Computed values

WMo3ReS10 (Cm), sheet, 1 layer / BEEF-vdW / DOS within ~0.2 eV of E<sub>F</sub>: 0.326 states/eV per atom
hexagonal PdNi<sub>5</sub> intermetallic (P-62m, no. 189), (10-10) surface, thickness t = 15.1 Å / DFT-PBEsol / DOS within ~0.2 eV of E<sub>F</sub>: 1.823 states/eV per atom / spin polarization near the Fermi level: -84.72 % / maximum local spin moment: 0.802 μ_B
MgScAu2 (P63/mmc), (10-10) surface, 11.8 Å film / vdW-DF2 / DOS within ~0.2 eV of E<sub>F</sub>: 0.741 states/eV per atom
BaSrRhGe (R3m) / mBEEF / DOS within ~0.2 eV of E<sub>F</sub>: 0.985 states/eV per atom
orthorhombic NbRu<sub>4</sub>CuAl<sub>4</sub> intermetallic (Amm2, no. 38), (010) surface, thickness t = 6.3 Å / DFT-PBEsol / DOS within ~0.2 eV of E<sub>F</sub>: 0.556 states/eV per atom
Zr<sub>3</sub>Au<sub>2</sub>Zn<sub>4</sub> intermetallic, film, in (001) orientation,, ~14 Å thick ({10-11} of the parent hexagonal lattice), outermost Zn replaced by Mg / HSE12s / DOS within ~0.2 eV of E<sub>F</sub>: 0.499 states/eV per atom
orthorhombic RuFeIr<sub>4</sub> intermetallic (Pmmm, no. 47), (110) surface, thickness t = 6.5 Å / HSE03 / DOS within ~0.2 eV of E<sub>F</sub>: 0.761 states/eV per atom / spin polarization near the Fermi level: 3.25 % / maximum local spin moment: 3.506 μ_B
Sc2IrCoGa4 (Amm2), (010) surface, 10.2 Å film / DFT-PBEsol / DOS within ~0.2 eV of E<sub>F</sub>: 0.776 states/eV per atom
tetragonal SrAg<sub>4</sub> intermetallic (I4/mmm, no. 139) / HISS+SOC / DOS within ~0.2 eV of E<sub>F</sub>: 0.301 states/eV per atom
tetragonal lanthanum gallium selenide (La<sub>5</sub>GaSe<sub>4</sub>) (I4/m, no. 87), (100) surface, thickness t = 9.6 Å / hybrid DFT (HSE06) / DOS within ~0.2 eV of E<sub>F</sub>: 0.406 states/eV per atom
CrAl<sub>4</sub> intermetallic, film, in (101) orientation,, thickness ≈ 12 Å, indexed as {215} in the underlying tetragonal cell, Au substituted for the outermost Al / DFT-PBEsol / DOS within ~0.2 eV of E<sub>F</sub>: 0.591 states/eV per atom / maximum local spin moment: 2.881 μ_B
SrMgIn3 (I-4m2), (100) surface, 9.3 Å film / WC (remark: doubtful) / DOS within ~0.2 eV of E<sub>F</sub>: 0.459 states/eV per atom
cubic TiPdNiSn intermetallic (F-43m, no. 216) / r2SCAN-L / DOS within ~0.2 eV of E<sub>F</sub>: 0.637 states/eV per atom / Fermi-surface average of v<sub>F</sub>: 3.248 10⁵ m/s
monoclinic tantalum molybdenum sulfide (TaMoS<sub>4</sub>) (Pc, no. 7), atomically thin sheet, 1 layer thick / r2SCAN+SOC / DOS within ~0.2 eV of E<sub>F</sub>: 0.455 states/eV per atom
V<sub>6</sub>Au intermetallic, film, in (10-10) orientation,, around 10 Å thick, {541} surface in the parent cubic setting / DFT (r2SCAN) / DOS within ~0.2 eV of E<sub>F</sub>: 1.097 states/eV per atom
tetragonal LaNi<sub>4</sub>In<sub>6</sub> intermetallic (I-42m, no. 121), (001) surface, thickness t = 9.5 Å / DFT (r2SCAN) / DOS within ~0.2 eV of E<sub>F</sub>: 0.669 states/eV per atom
tetragonal Mg<sub>4</sub>PdAl intermetallic (I422, no. 97), (100) surface, thickness t = 13.4 Å / DFT (LDA) / DOS within ~0.2 eV of E<sub>F</sub>: 0.440 states/eV per atom
monoclinic SbSe<sub>4</sub>Ti (C2/m, no. 12), atomically thin sheet, 1 layer thick / rVV10 / DOS within ~0.2 eV of E<sub>F</sub>: 0.484 states/eV per atom
Cs2WBr6 (Fm-3m) / HSE03 / DOS within ~0.2 eV of E<sub>F</sub>: 1.322 states/eV per atom
rhombohedral hafnium gallium carbide (Hf<sub>2</sub>GaC) (R-3m, no. 166) / hybrid DFT (HSE06) / DOS within ~0.2 eV of E<sub>F</sub>: 0.231 states/eV per atom / Fermi-surface average of v<sub>F</sub>: 7.219 10⁵ m/s
Ca3Au9Sn2 (C2/m), (001) surface, 13.4 Å film / hybrid DFT (HSE06) (remark: doubtful) / DOS within ~0.2 eV of E<sub>F</sub>: 0.333 states/eV per atom
triclinic ScPd<sub>4</sub>Au<sub>5</sub> intermetallic (P-1, no. 2), (001) surface, thickness t = 6.1 Å / N12 / DOS within ~0.2 eV of E<sub>F</sub>: 0.324 states/eV per atom
monoclinic C<sub>2</sub>PS<sub>3</sub>Y<sub>6</sub> (C2/m, no. 12), (010) surface, thickness t = 11.3 Å / hybrid DFT (HSE06) / DOS within ~0.2 eV of E<sub>F</sub>: 0.390 states/eV per atom
hexagonal ScCuIn intermetallic (P6<sub>3</sub>/mmc, no. 194), (11-20) surface, thickness t = 6.7 Å / r2SCAN+SOC (remark: doubtful) / DOS within ~0.2 eV of E<sub>F</sub>: 0.846 states/eV per atom